delafossite AgLuO<sub>2</sub> was studied in r2SCAN+rVV10, where its bulk modulus B<sub>0</sub> equals 127 GPa.
AgHf<sub>4</sub>N<sub>3</sub> (space group R-3m) was studied in r²SCAN, where its bulk modulus B<sub>0</sub> equals 198 GPa.
Within r2SCAN+rVV10, CsInSiS4 (space group C2) is found to have a bulk modulus B<sub>0</sub> of 8 GPa.
Within r²SCAN, K<sub>3</sub>TmU<sub>3</sub>O<sub>12</sub> (space group R-3m) is found to have a bulk modulus B<sub>0</sub> of 132 GPa.
Within r²SCAN, Sn<sub>4</sub>Po<sub>3</sub>Te (space group Pm-3m) is found to have a bulk modulus B<sub>0</sub> of 43 GPa.
GdCo<sub>3</sub>B<sub>2</sub> (space group P6/mmm) was studied in r²SCAN, where its bulk modulus B<sub>0</sub> equals 205 GPa.
Within vdW-DF3-opt2, BaCa<sub>5</sub>I<sub>6</sub>F<sub>6</sub> (space group Pmm2) is found to have a bulk modulus B<sub>0</sub> of 26 GPa.
Zr<sub>4</sub>Ti<sub>3</sub>GeO<sub>16</sub> (space group P1) was studied in r²SCAN, where its bulk modulus B<sub>0</sub> equals 180 GPa.
Within r²SCAN, LiPd2Ga3 (space group P-3m1) is found to have a bulk modulus B<sub>0</sub> of 112 GPa.
LiTbW<sub>2</sub>O<sub>8</sub> (space group P1) was studied in r²SCAN, where its bulk modulus B<sub>0</sub> equals 76 GPa.
SrCuAs (space group P63/mmc) was studied in r²SCAN, where its bulk modulus B<sub>0</sub> equals 64 GPa.
Within r²SCAN, Tm<sub>2</sub>UO<sub>6</sub> (space group Immm) is found to have a bulk modulus B<sub>0</sub> of 210 GPa.
Within r²SCAN, MnIrGa (space group I-4m2) is found to have a bulk modulus B<sub>0</sub> of 137 GPa.
Tl<sub>4</sub>BaI<sub>6</sub> (space group P4/mnc) was studied in r2SCAN+rVV10, where its bulk modulus B<sub>0</sub> equals 15 GPa.
Within r²SCAN, MgNiGa<sub>5</sub> (space group P4/mmm) is found to have a bulk modulus B<sub>0</sub> of 80 GPa.
MoMn<sub>2</sub>B (space group Cmcm) was studied in r²SCAN, where its bulk modulus B<sub>0</sub> equals 179 GPa.